DFT results

Crystal & Symmetry & System & Method & Remark & Result \\
\hline
Ga3PSb2 & I-4m2 & P = 1 GPa & WC & - & calculated band gap 0.18 eV \\
LaCaAuAg & F-43m & - & HISS & - & calculated band gap 0.00 eV \\
Y2ZrN3 & P-3m1 & P = 16 GPa & GGA-PBEsol & - & electronic density of states near the Fermi level (within about 0.2 eV) 0.178 states/eV per atom \\
YScCTe & P-6m2 & - & HISS & without LO-TO splitting & maximum zone-center phonon frequency (no LO-TO splitting) 545 cm^-1 \\
LaYTa2O8 & P2 & (001)-plane biaxial strain: -2.4% & r²SCAN & without LO-TO splitting & maximum zone-center phonon frequency (no LO-TO splitting) 825 cm^-1 \\
SrLuCuSe2S & Cmc21 & - & GGA-PBEsol & doubtful & mean electronic dielectric constant ε∞ 7.558; static refractive index n(0) averaged over directions 2.749 \\
HgZn3SeTe3 & R3m & P = 1 GPa & r2SCANh & - & calculated band gap 0.82 eV \\
SrPdO3 & C2/m & - & r²SCAN & doubtful & me* 1.44 m_e \\